Simulation summary

crystal	case	functional	remark	Bader partial charge on the zirconium atom [e]	combined Bader charge of the ligands [e]	Δz(Zr), outward positive [Å]	bond length from the Zr atom to its nearest bonded surface atom [Å]	remaining surface coordination of the Zr atom, ligands excluded
fluorinated m-ZrO2(-111) with 18.0 F/nm²	top Zr atom (originally bonded to 6 F; already out on the surface, 6.4 Å from its lattice site) carrying 3 Me2amd (the surface has 3 F fewer; Me2amd = N,N'-dimethylacetamidinate), in a rebuilt form of the surface, 1.33 nm² cell	r²SCAN+rVV10	the surface has many rebuilt forms, and lower ones may exist; the surface is metastable, as it has a lower form	2.60	-1.56	0.07	2.20	2